formula	space group	system	functional	lattice constant a [Å]	lattice constant c [Å]	mean distance from the doped site to its 4 nearest neighbours [Å]	change in volume per atom [%]
BaMgPt₂In	I4̄m2, no. 119	Ge_{In} center, on 1 of 5 sublattice sites	DFT-r2SCAN	4.415	11.83	2.549	-1.597